1. wurtzite AlN (P63mc), Be on Al's site next to Mg on Al's site, charge -1, spin 1/2, about Cs symmetry, nucleus: N with 3 Al at 1.84 to 1.87 Å and 1 Mg at 2.01 Å, 3.38 Å from the atom with the most spin, mean of 2 alike: DD-PBE0 on HSE06 geometries isotropic hyperfine parameter A_iso of ¹⁴N 1.48 MHz, dipolar hyperfine coupling T of ¹⁴N (A∥ = A_iso + 2T) 1.52 MHz, net spin within the atom's Voronoi cell 0.027 electrons